Compound	Symmetry	Case	Theory	Calculated electronic band gap [eV]	measured
intermetallic Mg4RhCu	No. 123	-	DFT-r2SCAN	0.00	-
MoTiSiGe3	No. 5	biaxial ε∥ = -0.75%, (010) plane	BEEF-vdW	0.00	-
MnPtNi2N (manganese platinum nickel nitride)	No. 123	-	DFT-HSE06	0.00	-
Sc5SbP4	No. 71	lattice fixed to that of Y5SbP4	HSE12s	0.00	-
beta-cristobalite SiO2	I-42d	-	DFT-HSE06	7.59	SiO2 (hexagonal, P3121): band gap 8.9 eV (direct)
Cu8Co	I4/mmm	on the lattice of Cu8Al	DFT-HSE06	0.00	-
Hf4Al2Si3Ge	Cm	-	vdW-DF-cx	0.00	-
intermetallic LaAg2Sn2	No. 139	-	DFT-HSE06	0.00	-
Mg3ZnO4 (magnesium zinc oxide)	No. 65	biaxial ε∥ = +1%, (001) plane	B3LYP	5.58	-
TlInF2	Imma	-	DFT-HSE06	2.21	-
GdNiAs (gadolinium nickel arsenide)	No. 194	-	DFT-HSE06	0.00	-
RbKAu2SeS	No. 38	-	RS-DDH	3.37	-